* Ru2Si/ZnTe(110) contact: DFT (r2SCAN) specific interface energy γi 1.42 J/m2